Simulation summary

ordered Ge0.5Sn0.5S in Amm2 by DFT-r2SCAN => conduction-band effective mass 0.20 m_0
MgAl2B6 in R-3m by DFT-r2SCAN => DOS within ~0.4 eV of EF 0.090 states/eV per atom, Hill shear modulus 139.8 GPa, Young's modulus (Voigt–Reuss–Hill average) 336.6 GPa, highest zone-center phonon frequency of the computed cell 966.8 cm-1, energy relative to the composition-weighted average of AlB2 and MgB2 in their P6/mmm forms -41.84 meV/atom, polycrystalline Poisson's ratio ν (Hill average) 0.203
W2MoNi in P4/mmm by PET-OMat-S (machine-learned potential) => incompressibility 261 GPa
ZrS in I41md by CHGNet 0.3.0 (machine-learned potential) => wavenumber of the lowest-lying optical phonon at the Brillouin zone centre (negative if imaginary) 81.52 cm-1
Sn3GeO8 in P-4m2, +1% biaxial strain in the (110) plane by rigid-ion Morse (force field) => volume per atom 13 Å³ per atom
Ga2AlBAs4 in R3m by r²SCAN+D3(BJ) => directionally averaged hole effective mass (harmonic mean) 0.142 m_0
LiCdSeCl in R3m by TASK => theoretical band gap Eg 3.0 eV
AgCuAl2O4 in P-6m2, -3.6% biaxial strain in the (0001) plane, other dimensions held by r²SCAN+rVV10 => theoretical band gap Eg 1.4 eV
Li2BaSrSb2 in P-3m1 by DFT-PBEsol => conduction-band effective mass 0.35 m_0
strontium lutetium oxide in Fd-3m by DFT-r2SCAN => formation energy per atom -3.6 eV/atom
SrHfV2O8 in C2/m, +1.5% uniaxial strain along [001] by rSCAN => theoretical band gap Eg 3.4 eV
AgNaSn2Cl6 in R3 by DFT-PBEsol (remark: without LO-TO splitting) => highest phonon wavenumber at q = 0 (without LO–TO splitting) 237 cm-1
ordered Sc0.75Al0.25N in I4/mmm, +1% biaxial strain in the (001) plane, other dimensions held by DFT-PBEsol => strain energy 3.043 meV/atom, mean in-plane stress (negative in compression) 4.863 GPa
GaMoO4F in P4/nmm, at 12 GPa by HSE12s => volume per atom 12 Å³ per atom
SrBa3S4 in P4/mmm by DFT-r2SCAN (remark: without LO-TO splitting) => highest phonon wavenumber at q = 0 (without LO–TO splitting) 249 cm-1
K2RhO2F in P-3m1 by DFT-PBEsol => volume per atom 14 Å³ per atom
Zr2TaNbGe2 in Immm by WC => theoretical band gap Eg 0.0 eV
FrCs2ScF6 in I4/m by DFT-PBEsol => conduction-band effective mass 0.44 m_0
Pt8NiPd in P4/m, +1.6% biaxial strain in the (001) plane by HSEsol (remark: doubtful) => volume per atom 15 Å³ per atom
BiSb3P4Te4 in P1 by r²SCAN+D3(BJ) => crystal density 5.281 g/cm3, mean NN distance 2.443 Å, lattice constant a 6.666 Å, unit cell dimension b 7.742 Å, lattice constant c 8.489 Å, Te-site bond distance averaged over the first neighbor shell 2.517 Å
AgCuAl2Se4 in I-4 by vdW-DF2 => formation energy per atom -0.7 eV/atom
Ba5V4O15 in P-3m1 by PET-MAD-S 1.6+D3(BJ) (machine-learned potential) (remark: without LO-TO splitting) => highest phonon wavenumber at q = 0 (without LO–TO splitting) 882 cm-1
SbAsSSe2 in C2/m by r²SCAN+D3(BJ) (remark: doubtful: the cell and its end members may not have kept one structure) => energy relative to the composition-weighted average of Sb2SSe2 and As2SSe2 in their R-3m forms 16.02 meV/atom
Li2BeSi in F-43m by DFT-PBEsol (remark: doubtful) => ε(0) 23
Na3SrCa2AsSb2 in Amm2 by DFT-HSE06 => volume per atom 28 Å³ per atom
Ti3Ir2NiAl3 in P-62m by r²SCAN+rVV10 => formation energy per atom -0.9 eV/atom
Cd2Zn2S3Te in R3m by DFT-HSE06 => volume per atom 25 Å³ per atom
In2GaAlAs4 in Cm, on the lattice of In2GaAlSb4 by B1WC (remark: doubtful: the k-mesh, or the interpolation on it, may be too coarse) => theoretical minimum direct band gap 0.284 eV
Ta5Rh2 in I4/mmm by DFT-r2SCAN => DOS within ~0.2 eV of EF 0.910 states/eV per atom
Mg2RuH6 in Fm-3m by DFT-PBEsol (remark: without LO-TO splitting) => highest phonon wavenumber at q = 0 (without LO–TO splitting) 1993 cm-1
SrLaAg2P2 in P-3m1 by DFT-HSE06 => volume per atom 23 Å³ per atom
LaYGaIn in F-43m by DFT-HSE06 => formation energy per atom -0.6 eV/atom